Simulation summary

Within evGW0@r2SCAN, HgAl4As4Se (space group R3m, No. 160) is found to have a calculated bandgap energy of 2.1 eV.